{"formula": "Sc2RhPdAl4", "sg": "Amm2", "xc": "DFT (r2SCAN)", "intraband plasma frequency [eV]": 4.12, "√⟨v_F²⟩ [×10⁵ m/s]": 4.35, "ρ_0λ product [×10⁻¹⁶ Ω m²]": 13.5, "minimum plasma frequency [eV]": 3.61, "max. plasma freq. [eV]": 4.57, "resistivity scaling figure of merit ρλ for the best axis [×10⁻¹⁶ Ω m²]": 11.9}